Within PBEsol ΔSCF on r²SCAN+rVV10 geometries, a surface Mo atom (bonded to H and 10 Mo, and to 2 B of the adsorbate; level with the adsorbate-free surface's top heavy atom) beside reacted B2H6 (split into B2H5 (on Mo) and H (on Mo)) on bare Mo(110) slab (adsorbed at an areal density of 0.89/nm²) (remark: its lab check passed, but had no case like this; other products may be lower) is found to have a Mo 3d5/2 binding energy (referenced to the Fermi level, calibrated to one measured line) of 227.66 eV and a Mo 3d5/2 chemical shift referenced to the substrate's own Mo 3d5/2 line of -0.24 eV.